Simulation summary

| Formula | Case | Theory | Remark | Common logarithm of the rate constant in s⁻¹ for the adsorbed reactant to cross the barrier at 100 °C | Common logarithm of the rate constant in s⁻¹ for the adsorbed reactant to cross the barrier at 200 °C | Common logarithm of the rate constant in s⁻¹ for the adsorbed reactant to cross the barrier at 300 °C | Common logarithm of the rate constant in s⁻¹ for the adsorbed reactant to cross the barrier at 400 °C |
|---|---|---|---|---|---|---|---|
| α-cristobalite SiO2(101) terminated by 4.9 non-geminal single silanol groups per nm² | reaction O-H* + VO(OiPr)3 → O-V(OH)(OiPr)3* (addition across a double bond), 1.63 nm² supercell | transition-state theory on r²SCAN+rVV10 | not checked against measurements | -0.3 | 2.4 | 4.1 | 5.3 |